At the VASP (r2SCAN) level, magnesium-doped GaP (dopant concentration 1.2×10¹⁶/cm³, strain +0.44%) shows an E<sub>B</sub> of 46.1 meV, a r.m.s. radius of 2.45 nm and a temperature at which carriers freeze out of 115 K.